DFT results

SiC (P63mc), Ga on Si's site at the double Shockley stacking fault (6,2) on (0001), 4H polytype, Zhdanov numbers counted towards the Si face, charge -1 by PBEsol on rescaled r2SCAN geometries (VASP) (remark: not checked against measurements; uncertain by about 0.01 eV from the potential step across the fault) => segregation energy (on the site nearest the fault plane, negative if bound, from the bulk's hexagonal site, from the side of the polar fault on which the guest's energy is lower) 0.214 eV, segregation energy (on the lowest site near the fault, negative if bound, from the bulk's hexagonal site, from the side of the polar fault on which the guest's energy is lower) 0.082 eV
hexagonal GaN (P6₃mc), As on N's site at the inversion domain boundary of the type IDB* on (10-10), charge 0 by r2SCAN (remark: not checked against measurements) => ΔE_seg (site adjacent to the fault plane, nearest position, negative = segregation favored) 0.182 eV, ΔE_seg (most favorable site near the fault, negative = segregation favored) -0.024 eV
Ge (Fd-3m), Hf on Ge's site at the extrinsic stacking fault on (111), charge 0 by r2SCAN (VASP) (remark: not checked against measurements) => ΔE_seg (site adjacent to the fault plane, nearest position, negative = segregation favored) -0.097 eV, ΔE_seg (most favorable site near the fault, negative = segregation favored) -0.142 eV, change in fault energy per 1% of sites, estimated for a dilute random solid solution -9.0 mJ/m²